wurtzite GaN, Mn substituting for Ga paired with a missing Ga atom (MnGa–VGa), charge -3, spin 2, about Cs symmetry
functional: DD-PBE0 on HSE06 geometries
remark: may be spin-contaminated
total spin-up minus spin-down population of the Ga atoms: 0.12 electrons
total spin-up minus spin-down population of the Mn atoms: 3.91 electrons
total spin-up minus spin-down population of the N atoms: -0.03 electrons

InGaZnO4 (space group P2/m), N on O's site next to a vacancy of In, Ga and Zn ordered in rows, charge +1, spin 1/2, on the In site with 6 O at a mean 2.19 Å and the O site with 1 Ga and 3 In at a mean 2.15 Å, about C1 symmetry
functional: HSE06
total spin-up minus spin-down population of the Ga atoms: 0.00 electrons
total spin-up minus spin-down population of the In atoms: 0.02 electrons
total spin-up minus spin-down population of the N atoms: 0.71 electrons
total spin-up minus spin-down population of the O atoms: 0.27 electrons
total spin-up minus spin-down population of the Zn atoms: 0.00 electrons

monoclinic Ga$_{2}$O$_{3}$, Li substituting for Ga paired with a missing O atom (LiGa–VO), charge +2, spin 1, on the Ga site with 4 O at a mean 1.84 Å and the O site with 3 Ga at a mean 1.91 Å, about Cs symmetry
functional: HSE06
total spin-up minus spin-down population of the Ga atoms: -0.04 electrons
total spin-up minus spin-down population of the Li atoms: -0.01 electrons
total spin-up minus spin-down population of the O atoms: 2.05 electrons

zinc-blende GaP, Sn substituting for P (SnP), charge +1, spin 1, about C3v symmetry
functional: r2SCAN on HSE06 geometries
remark: the ground state is unsure
total spin-up minus spin-down population of the Ga atoms: 0.56 electrons
total spin-up minus spin-down population of the P atoms: 0.93 electrons
total spin-up minus spin-down population of the Sn atoms: 0.51 electrons